First-principles data

[DFT (r2SCAN)] Ti₂MnRh₂AuAl₂ (space group P4̄m2): lattice constant a = 4.247 Å, lattice constant c = 6.280 Å, density = 8.904 g/cm³, mean distance to the nearest neighbour = 2.604 Å, mean distance from Al to its 13 nearest neighbours = 2.776 Å
[PET-MAD-S 1.6 (machine-learned potential)] Mg₅Se₄Te (space group I4̄m2): shear modulus (Hill average) = 17.02 GPa, Young's modulus (Hill average) = 45.33 GPa, elastic constant C11 = 72.81 GPa, elastic constant C12 = 24.15 GPa, elastic constant C13 = 38.54 GPa, elastic constant C33 = 56.46 GPa
[N12] LuNbO₄(001) slab (space group C2/m), 13.5 Å slab: ionization potential = 7.24 eV
[hybrid DFT (HSE06)] TaWMo4P6 (space group P1), neutral Mo vacancy (site 4 of 4), 36-atom cell, from the pure elements (remark: doubtful: it includes the strain energy of another functional's geometry): formation energy = 2.20 eV
[PBEsol+DMFT] NaNiO6I (space group P312): largest lasting moment of a d shell in the paramagnet = 0.014 μB, largest instantaneous moment of a d shell = 1.178 μB
[DFT (r2SCAN)] Pt₂BiTe₃ (space group P3̄m1), neutral Pt-on-Te antisite (Pt_{Te}), simulation box of 36 atoms: density of states within about 0.4 eV of the Fermi level = 0.384 states/eV per atom
[hybrid DFT (HSE06)] BaO6Cl2 (space group Fdd2), (010) surface, 6.7 Å film: theoretical band gap = 7.09 eV
[DFT (r2SCAN)] CoAg (space group P3̄m1): volume = 14.2 Å³/atom
[DFT (r2SCAN)] Cd₈Se₇Te (space group Pm), As on the Se site (As_{Se}) (site 4 of 5), on 1 of 14 sublattice sites: lattice constant a = 7.187 Å, lattice constant b = 8.625 Å, lattice constant c = 7.624 Å, mean distance from the doped site to its 4 nearest neighbours = 2.597 Å, change in volume per atom = -0.218 %
[DFT (r2SCAN)] SrAu2SnSeS3 (space group P1) (remark: doubtful: the cell and its end members may not have kept one structure): energy of mixing from SrAu2SnSe4 and SrAu2SnS4 in the I222 structure = 0.984 meV/atom
[r²SCAN+SOC] Sc4HfN4 (space group R-3m), neutral Hf vacancy, 36-atom cell, from the pure elements (remark: doubtful: it includes the strain energy of another functional's geometry): formation energy = 3.95 eV
[PBEsol+DMFT] MoVS₄, 2D sheet: largest lasting moment of a d shell in the paramagnet = 0.297 μB, largest instantaneous moment of a d shell = 1.791 μB
[DFT (PBEsol)] VCrFeSi(110) slab (space group F4̄3m), 6.0 Å slab: mean distance to the nearest neighbour = 2.378 Å, distance between the film's outermost nuclei = 4.178 Å, shortest distance between two atoms = 2.338 Å
[DFT (PBEsol)] RhZn₂Ga (space group P4/mmm), neutral Ga vacancy (V_{Ga}), simulation box of 32 atoms: density of states within about 0.4 eV of the Fermi level = 0.427 states/eV per atom
[HSEsol] Ba₂AuGa₃Ge₄ (space group P4̄m2): density of states within about 0.4 eV of the Fermi level = 0.279 states/eV per atom
[PBEsol+DMFT] NaMnSi₂O₆ clinopyroxene, Pt on the Mn site (Pt_{Mn}), on 1 of 4 sublattice sites: largest lasting moment of a d shell in the paramagnet = 4.828 μB, largest instantaneous moment of a d shell = 4.844 μB
[hybrid DFT (HSE06)] Ga₆N₃As₂Sb (space group Cm), Sn on the Ga site (Sn_{Ga}) (site 4 of 6), on 1 of 18 sublattice sites: density of states within about 0.4 eV of the Fermi level = 0.034 states/eV per atom
[WC] Sc6PtCu5 (space group Cmmm), (010) surface, 6.8 Å film: density of states within about 0.2 eV of the Fermi level = 0.893 states/eV per atom
[DFT (r2SCAN)] Nb₂W₂Mo₃(100) slab (space group C2/m), 14.9 Å slab: surface energy = 3.29 J/m2
[DFT (PBEsol)] Y2BiSbO8 (space group Cmmm), (010) surface, 10.8 Å film: theoretical band gap = 0.20 eV
[DFT (r2SCAN)] Ni₃In₄(110) slab (space group C2/m), 3.9 Å slab: mean distance to the nearest neighbour = 2.435 Å, distance between the film's outermost nuclei = 4.130 Å, shortest distance between two atoms = 2.364 Å
[PBEsol+SOC] Ru₂Co₃, (001)-oriented slab, thickness ≈ 13 Å, indexed as {110} in the underlying cubic cell, Ir substituted for the outermost Ru: magnetic moment = 0.95 μB/atom
[hybrid DFT (HSE06)] ScGe₂TaO₈ (space group I4̄), neutral Ta-on-Ge antisite (Ta_{Ge}) (site 1 of 2), simulation box of 24 atoms: theoretical widest gap near the Fermi level = 3.790 eV, theoretical gap between filled and empty levels = 1.133 eV, net spin moment of the cell = 1 μB, largest spin moment on one atom = 0.508 μB
[HSE03] Ti₆ZnBi (space group Pm3̄): density of states within about 0.4 eV of the Fermi level = 1.141 states/eV per atom
[B1WC] ZnCdO2 (space group Cm): theoretical band gap = 1.35 eV
[DFT (r2SCAN)] YMn₂Si (space group R3m), neutral Mn vacancy (V_{Mn}) (site 2 of 2), simulation box of 32 atoms (remark: doubtful): density of states within about 0.4 eV of the Fermi level = 0.600 states/eV per atom, spin polarisation near the Fermi level = -1.15 %, net spin moment of the cell = 17.41 μB, largest spin moment on one atom = 3.267 μB
[PBEsol+DMFT] melilite-type Sr₂MnGe₂OS₆, P on the O site (P_{O}), on 1 of 4 sublattice sites (remark: not the ground state): largest lasting moment of a d shell in the paramagnet = 4.759 μB, largest instantaneous moment of a d shell = 4.785 μB
[PET-OMAD-S (machine-learned potential)] ZrNb₂WN₄ (space group P3m1): shear modulus (Hill average) = 151.8 GPa, Young's modulus (Hill average) = 387.8 GPa, elastic constant C11 = 479.2 GPa, elastic constant C12 = 198.6 GPa, elastic constant C13 = 193.9 GPa, elastic constant C33 = 477.9 GPa
[vdW-DF-C09] CaNiRuGe₂(100) slab (space group I4̄m2), 8.0 Å slab: theoretical band gap = 0.00 eV
[DFT (r2SCAN)] Zr₄Pd₄In₂BiSb (space group I4̄): theoretical band gap = 0.54 eV
[DFT (PBEsol)] Mn7InN2 (space group P4/mmm), neutral N vacancy, 40-atom cell (remark: doubtful): density of states within about 0.4 eV of the Fermi level = 0.909 states/eV per atom, spin polarisation near the Fermi level = -29.16 %, net spin moment of the cell = 18.46 μB, largest spin moment on one atom = 2.647 μB
[MACE-MPA-0 (machine-learned potential)] BaSbO₃ (space group C2/m): formation energy = -2.17 eV/atom